Computed values

Compound & Symmetry & System & Functional & Remark & Result \\
\hline
4H-SiC & P63mc & Ga on C's site, 4H polytype, hexagonal (h) C site, charge +1, 2 unpaired electrons, no free-carrier scattering, 1e20 defects/cm³ & HSE06 (partly with r2SCAN force constants) + T-matrix and Boltzmann transport & the same calculation in r2SCAN missed its lab check on dopants that give free carriers; the defect's scattering is probably a little low; leaves out scattering by the defect's spin or reorientation; from a small supercell, whose images affect the defect strongly & mean phonon-defect scattering rate from the force-constant change alone (2 THz) 0.78 ns⁻¹; mean phonon-defect scattering rate from the force-constant change alone (3 THz) 4.6 ns⁻¹; mean phonon-defect scattering rate from the force-constant change alone (4 THz) 19 ns⁻¹; mean phonon-defect scattering rate from the force-constant change alone (6 THz) 210 ns⁻¹; mean phonon-defect scattering rate from the force-constant change alone (8 THz) 240 ns⁻¹; mean phonon-defect scattering rate from the force-constant change alone (12 THz) 120 ns⁻¹ \\
beta-Ga2O3 & C2/m & P on O's site, threefold (two tetrahedral Ga neighbors) O site, charge -1, P relaxed off the site, no free-carrier scattering, 1e20 defects/cm³ & r2SCAN + T-matrix and Boltzmann transport & this method missed its lab check on dopants that give free carriers; the defect's scattering is probably a little low & mean phonon-defect scattering rate from the force-constant change alone (1.5 THz) 9.9 ns⁻¹; mean phonon-defect scattering rate from the force-constant change alone (2 THz) 72 ns⁻¹; mean phonon-defect scattering rate from the force-constant change alone (3 THz) 110 ns⁻¹; mean phonon-defect scattering rate from the force-constant change alone (4 THz) 100 ns⁻¹; mean phonon-defect scattering rate from the force-constant change alone (6 THz) 96 ns⁻¹ \\